According to r2SCAN on HSE06 geometries, a carbon dopant on a silicon site next to a fluorine dopant on an oxygen site in alpha-quartz silicon(IV) oxide (charge 0, spin 1/2, about C1 symmetry, nucleus: Si with 4 O at 1.61 to 1.64 Å, 2.66 Å from the atom with the most spin) (remark: the isotropic part lacks core polarization) has a ²⁹Si a_iso of -5.79 MHz and a b(²⁹Si) (A∥ = a + 2b) of -1.57 MHz.

At the r²SCAN level, a Zn atom (bonded to 4 O; 3.17 Å from the defect) at interstitial H (charge +1; as a hydroxyl; nearest metals Ga at 2.3 Å, Ga at 2.5 Å, Zn at 2.6 Å, In at 2.7 Å and Zn at 3.2 Å) in amorphous In-Ga-Zn oxide (In:Ga:Zn = 2:2:1) (remark: such values missed their lab check; a learned potential made the glass) shows a ⁶⁷Zn NMR quadrupolar coupling parameter C_Q of 15.3 MHz and an electric field gradient asymmetry parameter of 0.17.

At the LDA level, Ce-substituted Hf0.5Zr0.5O2 with the tetragonal P42/nmc structure and an Ce cation fraction of 12.5% (film constrained in plane to the (111) net of the polar phase, biaxially strained by -2%, own lowest-energy orientation, alloy modeled by one Hf14Zr14Ce4O64 SQS) (remark: not checked against measurements) shows a minimum pseudocubic lattice parameter of 5.043 Å, a length of the middle pseudocubic axis of 5.056 Å and a max(apc, bpc, cpc) of 5.125 Å.

According to PBEsol, wurtzite GaN with Ca on 16.7% of the cation sites and Ge on 16.7% of the cation sites (stress-free, one quasi-random Ga32Ca8Ge8N48 cell, lowest unconstrained path found for polarization reversal in 48 formula units) (remark: not checked against measurements) has a ΔEsw (switching barrier) of 75.0 meV per formula unit.

At the rev-vdW-DF2 level, chain-C6 adsorbed on Al/Sc-terminated Al3Sc(111) (chain-C6: a chain of bare carbon atoms) shows a q_Bader(ads) of -3.95 e, a Δφ on adsorption at 1.16 nm² per adsorbate of 0.27 eV and a wavenumber of the stiffest harmonic adsorbate mode of 1873 cm^-1.

At the DD-r2SCAN level, a nitrogen dopant on an oxygen site next to a silicon dopant on a hafnium site in ordered Hf0.5Zr0.5O2 (Pc) (chemically ordered alloy, most stable configuration at every charge state) (remark: not checked against measurements) shows a min eig(Pij), elastic dipole tensor, q = -1, EF − E_VBM = 0 (positive for expansion) of 8.6 eV, an intermediate principal value of the elastic dipole tensor (positive = expansive) for charge state -1, Fermi level at the VBM of 10.6 eV and a largest principal elastic dipole component, q = -1, Fermi level referenced to and set at the VBM (positive sign for lattice dilation) of 15.8 eV.

According to HSE06, an iron dopant on a tin site in tetragonal rutile tin(IV) oxide (charge state +1, 3 unpaired electrons) has a Fe–O distance to the 4 nearest O neighbors of 1.90 Å, a Fe–O stretching force constant for the 4 nearest O neighbors of 3.8 eV/Å², an iron–oxygen separation for the 5th to 6th closest neighbouring oxygen atoms of 1.93 Å and a Fe–O stretching force constant for the 5th to 6th nearest O atoms of 2.0 eV/Å².

According to PBEsol on HSE06 geometries, a Si vacancy (charge 0; 0.6 Å into the Si from the interface; nearest its centre are Si at 1.8 Å, O at 1.9 Å and O at 1.9 Å) in a stack of model structure 3 for the SiO2-on-Si(001) system (remark: atoms' shifts narrowly missed their lab check; one small model of the interface; includes a wider rearrangement of the stack; atoms move off their sites) has a defect-induced initial-state Si 2p core-level shift for one atom 3.9 Å from the defect center of 0.23 eV, an initial-state ΔBE(Si 2p) due to the defect (single atom, lower ΔBE of 2 site types 4.0 Å from defect center) of -0.19 eV, an initial-state Si 2p BE shift due to the defect for the atom with the higher of 2 distinct values 4.0 Å from its center of 0.31 eV, a defect-induced initial-state O 1s core-level shift for one atom 4.1 Å from the defect center of 0.17 eV and a defect-induced initial-state Si 2p core-level shift for one atom 4.1 Å from the defect center of 0.44 eV.

At the r²SCAN level, H interstitial in amorphous In-Ga-Zn-O (In:Ga:Zn = 2:3:1) (averaged over O sites coordinated by 3 In) (remark: a learned potential made the glass; not checked against measurements) shows a ΔE vs the average O site for the +1 charge state of -0.32 eV.

According to scalar-relativistic CCSD(T), an isolated F⁰–Cl⁰ atom pair (zero of energy at infinitely separated atoms, lowest electronic state obtained) (remark: not checked against measurements) has a V(r = 0.1 Å) of 11322.6 eV, a V(r = 0.125 Å) of 7951.1 eV, a V(r = 0.15 Å) of 5871.4 eV, a V(r = 0.2 Å) of 3479.4 eV, a V(r = 0.25 Å) of 2192.5 eV and a V(r = 0.3 Å) of 1450.9 eV.

According to r2SCAN+rVV10, a substrate-free ZrO2 film 8 cation layers thick, cut parallel to the (112) plane of the tetragonal P42/nmc crystal (H2O adsorbed on both surfaces at 5 per 37 Å² each, indexed to lattice parameters 3.6, 3.6 and 5.2 Å) (remark: not checked against measurements; it may have no barrier to the lower form; only metastable) has an out-of-plane distance between metal-ion layers 1 and 2, numbered from each free surface and averaged over the two of 1.801 Å, an out-of-plane distance between metal-ion layers 2 and 3, numbered from each free surface and averaged over the two of 1.867 Å, an out-of-plane distance between metal-ion layers 3 and 4, numbered from each free surface and averaged over the two of 1.806 Å and an out-of-plane distance between metal-ion layers 4 and 5, numbered from each free surface and averaged over the two of 1.843 Å.

According to r2SCAN + Boltzmann transport (3- and 4-phonon and isotope scattering), indium monoarsenide (RTA solution of the Boltzmann transport equation at 300 K) (remark: the host's gap nearly or wholly closes in this functional) has a phonon mean free path at 10% cumulative thermal conductivity of 26 nm, a phonon mean free path at 50% cumulative thermal conductivity of 370 nm and a phonon mean free path at 90% cumulative thermal conductivity of 2400 nm.